DFT results

With HSE06 on r²SCAN geometries (VASP), we obtain for Hf_Si at the (111) intrinsic stacking fault in SiC in No. 216 (charge 0, relative to its site in the bulk) (remark: not checked against measurements) an E_site at d = 0.3 Å from the fault center (cation-face side, hexagonal layer) of -0.212 eV, a site energy E_site in hexagonal (ABA) stacking at a distance of 2.2 Å from the central plane of the fault in the anion-face direction of -0.012 eV and a site energy ΔE in a cubic stacking environment, 2.8 Å from the centre of the planar defect towards the cation-terminated face of -0.214 eV.

With r²SCAN (VASP), we obtain for Mg solute atom at an Ga lattice site, coherent TB on (111), in gallium arsenide GaAs in No. 216 (a rotation twin, charge -1, relative to its site in the bulk on the polar fault's lower-energy side) (remark: not checked against measurements; uncertain by about 0.005 eV from the potential step across the fault) a site energy E_site in hexagonal (ABA) stacking at a distance of 1.2 Å from the central plane of the fault in the anion-face direction of -0.024 eV, a site energy ΔE in a cubic stacking environment, 2.0 Å from the centre of the planar defect towards the cation-terminated face of -0.014 eV, an E_site (cubic stacking, 4.5 Å from the fault midplane toward the anion face) of -0.002 eV and a site energy ΔE in a cubic stacking environment, 5.3 Å from the centre of the planar defect towards the cation-terminated face of 0.002 eV.